First-principles data

Within r2SCAN+rVV10, NbTlO3 (R-3) is found to have a calculated smallest same-k valence-to-conduction gap with SOC of 2.96 eV.
Within r2SCAN, GaMgSr (C2/m) is found to have a density of states at the Fermi level of 0.58 per eV per atom.
Within r2SCAN, Ti5Nb5Sb6 (Amm2) is found to have a maximum ρλ over the transport axes of 34.5 ×10⁻¹⁶ Ω m².
Within r2SCAN, Zr3MgO (Cmcm) is found to have an abs(CQ) for O of 0.743 MHz and a highest O NQR frequency of 0.214 MHz.